First-principles data

r2SCAN predicts that Ta₅NbRh₂ (P4̄m2) has a free-carrier plasma frequency of 3.76 eV, an RMS Fermi velocity of 4.82 ×10⁵ m/s, a ρ_0 × λ of 17.4 ×10⁻¹⁶ Ω m², a smallest principal plasma frequency of 3.70 eV, a largest principal value of ω_p of 3.79 eV and a ρ × λ (best axis) of 16.9 ×10⁻¹⁶ Ω m².